DFT results

Lu1 S4 Ta1 (C2/c)
functional: r2SCAN+SOC
calculated lowest direct bandgap: 0.938 eV

Al1 B3 N4 (P-4m2), +3.6% biaxial strain in (001), no Poisson relaxation
functional: SG4
calculated lowest direct bandgap: 3.032 eV

Be3MgSeTe3 (R3m), -2.4% uniaxial strain along [0001]
functional: r2SCAN+rVV10+SOC
calculated lowest direct bandgap: 1.890 eV

Se4 Te1 Zn5 (R3m)
functional: rSCAN
calculated lowest direct bandgap: 0.881 eV

Br2 Cl1 I3 Rb2 Zr1 (Cm), +3% [001] uniaxial strain
functional: DFT-HSE06
calculated lowest direct bandgap: 2.989 eV

BaSrLu2Se6 (Cm)
functional: DFT-r2SCAN
calculated lowest direct bandgap: 2.405 eV

Cs1 Rb1 Te1 (P4/nmm)
functional: DD-RSH-CAM
calculated lowest direct bandgap: 3.723 eV

Ag1 Al1 Se2 (P3m1), +1.5% [1-100] uniaxial strain
functional: DD-RSH-CAM
calculated lowest direct bandgap: 2.025 eV
expt.: unstrained Ag1 Al1 Se2 (chalcopyrite, I-42d): band gap = 2.55 eV

Mg2ZnO3 (I4/mmm), +1.6% uniaxial strain along [001]
functional: DFT-HSE06
calculated lowest direct bandgap: 5.080 eV

C1 F1 O3 Rb1 Sr1 (P-6m2)
functional: rSCAN
calculated lowest direct bandgap: 4.756 eV

Cd1 S3 Se1 Zn3 (R3m)
functional: sX-LDA
calculated lowest direct bandgap: 2.165 eV

Mg1 S1 Se1 Zn1 (R3m)
functional: DFT-HSE06
calculated lowest direct bandgap: 2.742 eV

CuPN2 (I-42d), -0.8% biaxial strain in the (110) plane
functional: DFT-HSE06
calculated lowest direct bandgap: 3.647 eV

Cu1 Ge1 In1 S4 (I-4)
functional: HSE12s
calculated lowest direct bandgap: 2.604 eV

SrGaPO (P3m1)
functional: DFT-PBEsol
calculated lowest direct bandgap: 2.064 eV

As2 Cu1 Ga3 Te2 (P-4m2), under biaxial strain of +1% in the (110) plane
functional: evGW0@r2SCAN
calculated lowest direct bandgap: 0.632 eV

Ag1 Al2 I1 S3 (Cm)
functional: DD-r2SCANH
calculated lowest direct bandgap: 3.748 eV

Cs1 Rb1 Sc2 Te4 (P-6m2)
functional: evGW@r2SCAN
calculated lowest direct bandgap: 3.280 eV

MgGa2SnO6 (R3)
functional: DD-r2SCANH
calculated lowest direct bandgap: 5.761 eV

InAl4P4Sb (R3m)
functional: DFT-r2SCAN
calculated lowest direct bandgap: 1.158 eV

As2 Ba2 Sr1 (P-3m1)
functional: DFT-HSE06
calculated lowest direct bandgap: 1.220 eV
directionally averaged hole effective mass (harmonic mean): 0.393 mₑ

Cd1 In2 O6 Zn2 (R3m), under biaxial strain of -3% in the (11-20) plane
functional: DFT-HSE06
calculated lowest direct bandgap: 2.124 eV
mean in-plane stress (negative in compression): -5.217 GPa

RbKMgO2 (I4mm), on the lattice of RbKCdO2
functional: DFT-PBEsol
calculated lowest direct bandgap: 0.901 eV

N2 Sn1 Sr1 (I-42d), lattice fixed to that of CaSnN2
functional: DFT-HSE06
calculated lowest direct bandgap: 2.874 eV

tetragonal zircon BiVO4 (I41/amd)
functional: HISS
calculated lowest direct bandgap: 4.373 eV

Ag2 F6 Rb1 Rh1 (R-3)
functional: DFT-HSE06
calculated lowest direct bandgap: 4.009 eV

Ba2 Cd1 Mg1 Se6 Zn2 (C2/m), under biaxial strain of -0.8% in the (010) plane
functional: DD-RSH-CAM
calculated lowest direct bandgap: 3.247 eV

Hf1 O4 Zr1 (Cmmm), under biaxial strain of +1.5% in the (100) plane
functional: PBE0
calculated lowest direct bandgap: 5.972 eV

Ge1 O8 Si1 Sr4 (F222)
functional: HLE16
calculated lowest direct bandgap: 5.558 eV

AgGaSe2 (P-4m2), +0.8% uniaxial strain along [110]
functional: DFT-r2SCAN
calculated lowest direct bandgap: 0.305 eV
expt.: unstrained AgGaSe2 (I-42d): band gap = 1.8 eV

Ag1 I1 O3 (R3m)
functional: evGW0@r2SCAN
calculated lowest direct bandgap: 4.037 eV
expt.: Ag1 I1 O3 (Pca21): band gap = 3.4 eV (approximate value)

Be2 S1 Se1 (I-42d), P = 8 GPa
functional: mBJ+SOC
calculated lowest direct bandgap: 3.612 eV